Simulation summary

N incorporated on the O sublattice (N_O) in a sheet of ZnSr2O2I2 (substituted fraction x = 1/8) was studied in r2SCAN, where its E_vac − EF equals 5.38 eV. A two-dimensional (2D) nanosheet of tetragonal SnNi5Se2 (space group I4/mmm, No. 139) (number of layers: 2) was studied in r2SCAN, where its E_vac − EF equals 4.87 eV. The (010) surface of TiCo (space group Pnma) (6.1 Å film) was studied in r2SCAN, where its E_vac − EF equals 4.44 eV. the (100) tetragonal InPt2La2 surface (space group P4/mbm, No. 127) (slab thickness = 7.8 Å) was studied in HSE06, where its E_vac − EF equals 2.59 eV. Within mTASK, the (110) cubic InSrBa surface (space group F-43m, No. 216) (slab thickness = 11.5 Å) (remark: doubtful: the run may have ended in a false, metastable or unconverged electronic or spin state) is found to have an E_vac − EF of 2.11 eV. Within r2SCAN, the (100) orthorhombic PdK2Te2 surface (space group Immm, No. 71) (slab thickness = 6.0 Å) (remark: doubtful) is found to have an E_vac − EF of 3.60 eV. Within r2SCAN+SOC, the (100) tetragonal ordered Hf0.5Ti1.5P surface (space group I4mm, No. 107) (slab thickness = 3.6 Å) is found to have an E_vac − EF of 3.62 eV. A (10-10) surface slab of Zn2Ni2Ge (≈14-Å-thick layer, indices in the ordered crystal's lattice basis) was studied in PBEsol, where its E_vac − EF equals 4.47 eV. The (010) surface of Pb5SSe2Te2 (space group C2/m) (6.6 Å film) was studied in WC, where its E_vac − EF equals 4.16 eV. the (101) tetragonal IrLaSbO surface (space group P4/nmm, No. 129) (slab thickness = 7.6 Å) was studied in r2SCAN, where its E_vac − EF equals 3.67 eV. The (110) surface of Dy2CuGa (space group P4/mmm) (4.9 Å film) was studied in PBEsol (remark: not the ground state), where its E_vac − EF equals 3.01 eV. Within PBEsol, the (110) cubic Mg2C surface (space group Fm-3m, No. 225) (slab thickness = 3.8 Å) (remark: doubtful) is found to have an E_vac − EF of 3.63 eV. Within PBEsol, the (110) surface of VWPd4 (space group P4/mmm) (5.8 Å film) is found to have an E_vac − EF of 4.78 eV. A two-dimensional (2D) nanosheet of monoclinic PdVTe4 (space group Cm, No. 8) (number of layers: 2) was studied in MS0 (remark: doubtful), where its E_vac − EF equals 4.74 eV. The (10-10) surface of Zr2NiP2 (space group P63/mmc) (6.5 Å film) was studied in r2SCAN+SOC, where its E_vac − EF equals 3.84 eV. the (100) tetragonal Pd4La2P3 surface (space group I-4m2, No. 119) (slab thickness = 8.3 Å) was studied in HSE06, where its E_vac − EF equals 3.93 eV.